hydroxylated monoclinic HfO2(-111), with 2.3 terminal OH and 2.3 bridging OH per nm², V atom (in Cl2OV; bonded to O and 2 Cl, and to 2 O of the surface) of the adsorbed product of the step O-H* + VOCl3 → O-VOCl2* + HCl, coverage 0.76 per nm² / r2SCAN ΔSCF on r2SCAN+rVV10 geometries (remark: not checked against measurements; the product may have lower forms; less sure for a transition metal in a compound) / initial-state part of the V 2p3/2 shift (relative to V bonded to O and 3 Cl in gaseous VOCl3) -0.37 eV